GGA-PBEsol run on NaLiS2 (space group #187) finished: calculated smallest direct gap = 1.343 eV
SG4 run on Al4Te4BrClI2 (space group #1) finished: calculated smallest direct gap = 1.938 eV
r²SCAN+D3(BJ) run on K2YInO4 (space group #10) finished: calculated smallest direct gap = 3.395 eV
HSE run on Cs4AuI2Cl (space group P2/m) finished: calculated smallest direct gap = 4.103 eV
r²SCAN0 run on In4PAs3 (space group #25) finished: calculated smallest direct gap = 1.417 eV
HSE run on Ba2MgTeO6 (space group C2/m), on the lattice of Sr2MgTeO6 finished: calculated smallest direct gap = 4.690 eV
r²SCAN0+SOC run on In2Ga2SSe3 (space group #160) finished: calculated smallest direct gap = 2.151 eV
SCAN+rVV10 run on BaSi6N8O (space group #44) finished: calculated smallest direct gap = 4.860 eV
HSE run on CsMgAuTe2 (space group #67) finished: calculated smallest direct gap = 3.144 eV
HSE run on Ca4PbTe5 (space group #139), +3.6% shear deformation between [100] and [001] finished: calculated smallest direct gap = 1.707 eV, energy relative to the unstrained cell = 2.366 meV/atom, shear stress = 0.639 GPa
DFT-LDA run on B4PAsSb2 (space group #38) finished: calculated smallest direct gap = 0.846 eV
HSE run on In2Al4P3As3 (space group #156) finished: calculated smallest direct gap = 1.730 eV